DFT results

With rev-vdW-DF2, we obtain for the reaction Cu(CF2C(O)CHC(CF3)O)(cod)* → Cu(cod)* + CF2C(O)CHC(CF3)O* on Al/Cu-terminated η2-CuAl(001) (axes b < c < a) (cod: 1,5-cyclooctadiene) (remark: this method puts whole depositions too far uphill) a reaction energy (each species adsorbed separately) of -0.77 eV.